With DFT-PBEsol, we obtain for the band of the bend of SiH bonded to two Cl and Ge (the higher in wavenumber of 2 such; one mode per cell) at the reacting site after the step SiH2Cl2(g) → SiHCl2* + H* (at the two atoms of one dimer (bare Ge and bare Ge)) on clean Si(001)-2×1 (2.4 nm² cell) (remark: not checked against measurements; the product may have lower forms) a surface-normal component of the infrared intensity per cell of 0.7 km/mol.
With rev-vdW-DF2, we obtain for the band of the Si-C stretch of CH3 bonded to Si (mixed with the motion of the slab's own bonds; one mode per cell) at the reacting site after the step O-H* + SiMe3Cl → O-SiMe3* + HCl on amorphous SiO2 with 4.1 OH per nm² (1.5 nm² cell) (remark: not checked against measurements; one small patch, and a learned potential made the glass; the product may have lower forms; less sure, as it couples to atoms that were held) a surface-normal component of the infrared intensity per cell of 6.0 km/mol.